crystal; symmetry; system; method; remark; result
amorphous InGaZnO4 (quenching rate = 270 K/ps) with one O atom replaced by Cl; -; O site with bonds of 1.83 Å to Ga, 2.02 Å to Zn, and 2.14 and 2.21 Å to In before substitution; HSE06; "a learned potential made the glass; not checked against measurements; one site in one model"; Fermi level, counted upwards from the conduction band minimum, at which the ion takes two electrons and parts into a neutral O vacancy and a distant ion (charge +1) -0.34 eV
pristine titanium (0001) substrate; -; "surface Ti atom (bonded to H and 9 Ti; 0.1 Å below the adsorbate-free surface's top heavy atom; one of 2 alike) beside reacted SiMe3(NMe2) (split into C5H14NSi (on Ti) and H (on Ti)), 0.84 nm⁻² coverage"; r2SCAN+rVV10; other products may be lower; "bond length Ti-H 1.98 Å; shortest bond length Ti-Ti 2.72 Å; longest bond length Ti-Ti 2.99 Å"
isolated Ag adatom on the clean p(2×2) buckled-dimer Si(100) surface; -; -; PBEsol; the same calculation in r2SCAN+rVV10 missed its lab check on metal adatoms; adsorption energy from the free atom (negative if bound) -2.673 eV
Pca2₁ HfO2 with 6.25% In on cation sites, compensated by vacancies on 1.56% of O sites; -; polar-phase (001) in-plane lattice, ε_∥ = 0%, this phase in its lowest-energy epitaxial orientation, single quasirandom Hf30In2O63 supercell; r2SCAN+rVV10; not checked against measurements; "shortest edge of the pseudocubic cell 5.028 Å; middle edge of the pseudocubic cell 5.062 Å; longest edge of the pseudocubic cell 5.232 Å"
burnt lime (CaO); Fm-3m, no. 225; under (001)[110] shear, all other stress components relaxed; RPBE; the same calculation in r2SCAN missed its lab check; ideal shear strength (first peak of the true stress) 12.1 GPa
pristine tungsten (110) substrate; -; "O atom (in C3NiO3; bonded to C) of the adsorbed product of the step Ni(CO)4 → Ni(CO)3* + CO*, 0.88 nm⁻² coverage"; RPBE ΔSCF on r2SCAN+rVV10 geometries; "not checked against measurements; the product may have lower forms; a charge-transfer final state, so the main line may lie higher"; core-level O 1s binding-energy shift (relative to O bonded to C in gaseous Ni(CO)4, after adding the adsorbate-free surface's work function) -2.79 eV
grain boundary diffusion of Mn along the Σ5 (210)[001] symmetric tilt grain boundary in fcc Ir; -; -; r²SCAN; this method missed its lab check; segregation energy from its most stable site in bulk Ir (negative if bound) -0.11 eV
near-interface Si dangling bond backed by three O, SiO2 on Si(110); -; 4.3 Å into the amorphous SiO2 from interface 2, total charge 0, reaction: Si• + H2O → Si-OH + H; LC-ωPBE; "one path at one site in one model; an end point may not be fully relaxed; the path dips below its start; not checked against measurements"; reaction energy (final less initial state) -0.52 eV
AlN(10-10) passivated with one NH2 group on every outermost Al and one H atom on every outermost N; -; "band of the rock of NH2 bonded to Al (mixed with the wag of NH2 bonded to Al; the lower in wavenumber of 2 such; one mode per cell) at the reacting site after the step N-H* + Hf(NMe2)4 → N-Hf(NMe2)3* + HNMe2, cell area 0.9 nm²"; r2SCAN+rVV10; "noisy force constants; the product may have lower forms; less sure, as it couples to atoms that were held"; share of the named motion in the band 45 %
cubic yttrium sesquioxide; Ia-3, no. 206; O–Al complex (O_i–Al_Y), charge +1, spin 1/2, on the Y site with 6 O at a mean 2.28 Å, about C1 symmetry, nucleus: Y with 7 O at 2.23 to 2.51 Å, 2.25 Å from the atom with the most spin; r2SCAN on HSE06 geometries; this charge is never the stable one; net spin on the atom (in its Voronoi cell) -0.012 electrons
HfZrO4; Pc; W on Hf's site next to interstitial H, polar orthorhombic phase, Hf and Zr in alternate (001) planes, charge -1, spin 1, about C1 symmetry, nucleus: W with 1 H at 1.70 Å and 6 O at 2.05 to 2.20 Å, part of the defect and with the most spin; HSE06; "transition-metal guests' couplings missed their lab check; much of the isotropic part may be the PAW potential's error; the PAW potential made test molecules' isotropic parts too large; the orbital term is left out, and may be large; the isotropic part lacks core polarization; in a test radical the isotropic part was over 25% off the all-electron value"; "principal ¹⁸³W hyperfine value (smallest in size) -132 MHz; principal ¹⁸³W hyperfine value (middle in size) -166 MHz; principal ¹⁸³W hyperfine value (largest in size) -172 MHz"
amorphous Hf0.5Zr0.5O2 on amorphous SiO2; -; "O atom (bonded to 3 Hf at 2.00 to 2.21 Å; 3.5 Å from the defect's centre; 4.4 Å into the amorphous Hf0.5Zr0.5O2 from the interface) at interstitial H (charge -1; 3.0 Å into the amorphous Hf0.5Zr0.5O2 from the interface) in a stack"; HSE06 ΔSCF; "atoms' shifts narrowly missed their lab check; one small model of the interface"; core-level O 1s binding-energy shift (relative to the same atom without the defect) -0.12 eV
a-In-Ga-O (cation ratio In:Ga = 3:1); -; "Ga atom (bonded to 6 O; 2.41 Å from the defect) at interstitial H (charge -1; as a hydroxyl; nearest metals Ga at 2.4 Å, In at 2.6 Å, In at 2.7 Å, In at 2.8 Å and In at 2.9 Å)"; r²SCAN; "such values missed their lab check; a learned potential made the glass; metals trap two of the electrons, and in HSE06 such forms are almost never as stable as charge +1; includes a lasting rearrangement of the glass"; "quadrupole coupling C_Q of ⁷¹Ga 19.8 MHz; field-gradient asymmetry η 0.51"
O/c-TaN(100) (cubic phase) with 7.8 O atoms nm⁻² adsorbed on the originally clean surface; -; reaction 1/2 O2(g) → O(surface), 0.77 nm² surface cell; r2SCAN+rVV10; "not checked against measurements; a rebuilt layer, which a real surface needn't reach; r2SCAN+rVV10's magnetism here may be an artefact; the starting surface has a lower form"; "mean reaction energy (from zero up to this coverage) -4.41 eV; mean reaction energy (from 5.2 per nm² up to this coverage) -4.46 eV"
monoclinic ZrO2; P21/c; Mg on Zr's site next to N on O's site, charge +2, spin 1/2, on the O site with 3 Zr at a mean 2.09 Å, about C1 symmetry, nucleus: Zr with 7 O at 2.05 to 2.29 Å, 3.09 Å from the atom with the most spin; r2SCAN on HSE06 geometries; "the isotropic part is numerically unsure by about 3 MHz; the isotropic part lacks core polarization; in a test radical the isotropic part was over 25% off the all-electron value"; isotropic ⁹¹Zr hyperfine coupling a -14.7 MHz
adsorbed CCCHCCF → adsorbed CCCHCC + adsorbed F on θ-CuAl2(101) with Al/Cu termination; -; -; RPBE//rev-vdW-DF2; not checked against measurements; reaction energy (each species adsorbed separately) -1.47 eV